K2AlInO4 in P2/m
functional: r2SCANh
calculated smallest direct gap: 4.545 eV

monoclinic Al3 As2 In1 P2 in Cm
functional: HSE06
calculated smallest direct gap: 2.492 eV

tetragonal Ca1 In2 Se4 in I422
functional: DD-r2SCANH
calculated smallest direct gap: 2.984 eV

PbSi4C5 in Imm2
functional: HSE06
calculated smallest direct gap: 1.592 eV
hole mass (harmonic mean over directions): 0.607 m_e

monoclinic Br1 Fr2 I3 Tl2 in Pm, +2% [001] uniaxial strain, lateral dimensions fixed
functional: PBEsol
calculated smallest direct gap: 2.855 eV

rhombohedral C1 La1 S1 Sc1 in R3m, at the lattice parameters of YScCS
functional: MS-PBEl
calculated smallest direct gap: 0.429 eV

trigonal Al1 Ga2 In1 P4 in P3m1
functional: HSEsol
calculated smallest direct gap: 1.795 eV

4H-SnS2, uniaxial strain ε = -2.4% along [11-20]
functional: HSEsol
calculated smallest direct gap: 2.295 eV
experiment: unstrained SnS2 (CdI2 type, P-3m1): smallest direct gap 2.88 eV (single crystal, forbidden direct transitions, optical absorption)

InGa2P3 in I-4m2, -1.2% biaxial strain in the (001) plane
functional: MS2
calculated smallest direct gap: 1.722 eV

trigonal Ge1 I6 In1 Sb1 in P312
functional: TPSSh
calculated smallest direct gap: 1.612 eV

cubic K3 Sb1 Te4 in I-43m
functional: LDA
remark: doubtful: the gap is so narrow that the bands may be crossed or inverted
calculated smallest direct gap: 0.050 eV

rhombohedral Al1 B1 P2 in R3m, under 6 GPa
functional: HSE06
calculated smallest direct gap: 2.513 eV